r2SCAN+rVV10 run on Cmcm TlI(010)/C2/m Y2Si2O7(010) finished: work of separation = 0.668 J/m², shortest distance across = 2.38 Å, interface dipole = 1.21 eV
DFT-r2SCAN run on Hf6Zn6N in Fd-3m, no. 227 finished: calculated band gap = 0.00 eV
r2SCAN+rVV10 run on Imma SiB3(100)/Fm-3m PbTe(100) finished: work of separation = 1.74 J/m², shortest distance across = 2.25 Å, interface dipole = 0.777 eV
r2SCAN+rVV10 run on Fm-3m SrO(100) on P-4m2 AlInP2(112) [zincblende (110)], fit 2 finished: work of separation = 0.564 J/m², shortest distance across = 1.74 Å, interface dipole = -1.50 eV
r2SCAN+rVV10 run on Pmmn Cu3Al(001)/Pm-3m ScPt3(111) finished: work of separation = 3.64 J/m², shortest distance across = 2.41 Å, contact potential = -0.507 eV
r2SCAN+rVV10 run on P2_1/c MoO2(010)/Pn-3m SiC2N4(111) (remark: this method failed a lab check: work of separation) finished: work of separation = 1.02 J/m²
r2SCAN+rVV10 with HSE06 band edges run on Pm-3m ScPt3(100)/P4_2/mnm TiO2(100) (remark: this method failed a lab check: a barrier's change between two metals on one substrate) finished: electron barrier = 0.446 eV, hole barrier = 2.93 eV
DFT-r2SCAN run on Ti3Ni electrode on a-HfO2 (remark: a learned potential made the glass; this method failed a lab check: effective work function on HfO₂) finished: effective work function = 3.56 eV
r2SCAN+rVV10 run on Pbam Ca2SnO4(010)/P4_2/mnm GeO2(110) finished: work of separation = 1.51 J/m², shortest distance across = 1.79 Å, interface dipole = -2.98 eV
r2SCAN+rVV10 run on Zn(0001) contact to 1L ZrSe2 finished: unrelaxed work of separation = 0.588 J/m², spacing = 2.96 Å, work function of the contact = 4.30 eV, change of vacuum level on adding the sheet = 0.790 eV
r2SCAN+rVV10 run on C2/m AlWO4(20-1) on I4/mmm Sr2TiO4(110) finished: work of separation = 1.59 J/m², shortest distance across = 1.79 Å, interface dipole = 1.42 eV
r2SCAN+rVV10 run on I4_1/amd Sn(101)/Pm-3m VTc(100), fit 3 finished: work of separation = 3.69 J/m², shortest distance across = 2.71 Å, contact potential = 0.0945 eV
r2SCAN+rVV10 run on F-43m BP(110)/Ia-3 Y2O3(110) finished: work of separation = 0.974 J/m², shortest distance across = 1.45 Å, interface dipole = 2.42 eV
r2SCAN+rVV10 run on Fm-3m PrH2(111) on R32 Ga7Te10(01-12) (remark: this method failed a lab check: work of separation) finished: work of separation = 1.28 J/m²
r2SCAN+rVV10 with HSE06 band edges run on Pnma ThSe2(001) on C2/c Nb2O5(111) finished: valence offset (film less substrate) = 3.59 eV, conduction offset (film less substrate) = 0.530 eV
r2SCAN+rVV10 with HSE06 band edges run on Fm-3m CaF2(111)/Fm-3m Tl2PtCl6(111) junction finished: valence offset (film less substrate) = -2.02 eV, conduction offset (film less substrate) = 4.91 eV
a dielectric-dependent hybrid + SOC run on junction between SrHfO3 and BaxPb1−xHfO3 (x = 0.5) grown on BaSnO3(001) finished: hole barrier from the first layer into the second = -0.754 eV, calculated first layer's gap = 6.39 eV, calculated second layer's gap = 4.76 eV
r2SCAN+rVV10 run on I4/mmm In(101) on P63/mmc Tc(10-10), fit 4 finished: work of separation = 2.89 J/m², shortest distance across = 2.72 Å, contact potential = -0.617 eV
r2SCAN+rVV10 run on Ti2N(110) with a Cu(111) overlayer finished: work of separation = 3.03 J/m², work of adhesion (at most twice the metal's surface energy) = 3.03 J/m², contact angle = 50.5 degrees, spacing = 1.68 Å
r2SCAN+rVV10 with HSE06 band edges run on Fm-3m Li2O(111)/Fd-3m CoAl2O4(111) junction finished: valence offset (film less substrate) = -0.520 eV, conduction offset (film less substrate) = 1.06 eV
r2SCAN+rVV10 with HSE06 band edges run on I4/mmm ZrAl3(101)/F-43m ScNiSb(110) (remark: this method failed a lab check: a barrier's change between two metals on one substrate) finished: electron barrier = 0.226 eV, hole barrier = 0.134 eV
r2SCAN+rVV10 with HSE06 band edges run on F-43m InSb(110)/R-3m RbHoSe2(10-14) junction (remark: 4f levels left out) finished: valence offset (film less substrate) = 1.13 eV, conduction offset (film less substrate) = -1.34 eV
DFT-r2SCAN run on α-WB in I41/amd finished: work of adhesion to MgO(001) by r2SCAN = 1.33 J/m²
r2SCAN+rVV10 run on Rh(111) on ZrO2(−111) (baddeleyite structure) finished: spacing = 1.59 Å